Calculated properties

compound & system & method & remark & log10 of the equilibrium fractional coverage by the intact molecule, ignoring reactions (250 °C) \\
\hline
amorphous Al2O3 with 7.2 OH per nm² & (dimethylamino)trimethylsilane adsorbed, 1.11 nm² cell, gas at 10 Pa & transition-state theory on ωB97M-V//r²SCAN+rVV10 & not checked against measurements; one patch of a glass that a learned potential made; the slab has a lower form & -4.7 \\